TiO2 [No. 63] by r2SCAN -> D_calc 3.72 g/cc, cohesive energy (E_coh) 6.77 eV atom⁻¹ [measured: TiO2 (phase not stated): density 4.17 g/cm³, cohesive energy 456 kcal/mol (total bonding energy per mole of formula units)]
HfBe2C2 [P-3m1] by r2SCAN -> D_calc 7.98 g/cc, energy relative to competing phases 54 meV per atom, cohesive energy (E_coh) 6.39 eV atom⁻¹, density of states at the Fermi level 0.05 per eV per atom
HfSn6O8 [No. 148] by r2SCAN -> D_calc 5.90 g/cc, cohesive energy (E_coh) 5.04 eV atom⁻¹
YGeTe3 [No. 12] by r2SCAN -> D_calc 5.02 g/cc, energy relative to competing phases -12 meV per atom, cohesive energy (E_coh) 3.85 eV atom⁻¹
W2Ni3Si [No. 166] by r2SCAN -> D_calc 13.18 g/cc, energy relative to competing phases -19 meV per atom, cohesive energy (E_coh) 6.07 eV atom⁻¹, density of states at the Fermi level 0.56 per eV per atom
NaCu2Sn [No. 164] by r2SCAN+rVV10 -> D_calc 5.60 g/cc, energy relative to competing phases 112 meV per atom, cohesive energy (E_coh) 3.24 eV atom⁻¹, density of states at the Fermi level 0.19 per eV per atom
Hf3Te2 [No. 139] by r2SCAN+rVV10 -> D_calc 10.60 g/cc, energy relative to competing phases -31 meV per atom, cohesive energy (E_coh) 5.72 eV atom⁻¹, density of states at the Fermi level 0.38 per eV per atom
Mn8Co13Sb8 [No. 160] by r2SCAN -> D_calc 8.83 g/cc, energy relative to competing phases 24 meV per atom, cohesive energy (E_coh) 3.86 eV atom⁻¹, density of states at the Fermi level 0.28 per eV per atom
Pt3PbSb2 [No. 63] by r2SCAN -> D_calc 13.42 g/cc, energy relative to competing phases 12 meV per atom, cohesive energy (E_coh) 4.55 eV atom⁻¹, density of states at the Fermi level 0.43 per eV per atom
CsAgZrTe2S [P21/m] by r2SCAN+rVV10 -> D_calc 5.64 g/cc, energy relative to competing phases -23 meV per atom, cohesive energy (E_coh) 4.18 eV atom⁻¹
Na7Li [No. 129] by r2SCAN -> D_calc 0.98 g/cc, energy relative to competing phases 7 meV per atom, cohesive energy (E_coh) 1.13 eV atom⁻¹, density of states at the Fermi level 0.43 per eV per atom
Li5Mn6O16 [R32] by r2SCAN -> D_calc 3.89 g/cc, energy relative to competing phases 113 meV per atom, cohesive energy (E_coh) 4.63 eV atom⁻¹, density of states at the Fermi level 0.33 per eV per atom
Ag3Au8 [C2/m] by r2SCAN -> D_calc 16.43 g/cc, energy relative to competing phases 3 meV per atom, cohesive energy (E_coh) 3.30 eV atom⁻¹, density of states at the Fermi level 0.26 per eV per atom
NiHfO4 [No. 13] by r2SCAN -> D_calc 8.39 g/cc, energy relative to competing phases 145 meV per atom, cohesive energy (E_coh) 5.93 eV atom⁻¹
triclinic Sr2V2O7 by r2SCAN -> D_calc 4.04 g/cc, energy relative to competing phases -33 meV per atom, cohesive energy (E_coh) 6.02 eV atom⁻¹
BaTi2O5 [No. 5] by r2SCAN -> D_calc 5.09 g/cc, energy relative to competing phases 5 meV per atom, cohesive energy (E_coh) 6.59 eV atom⁻¹ [measured: density 5.2 g/cm³ (monoclinic, single crystal)]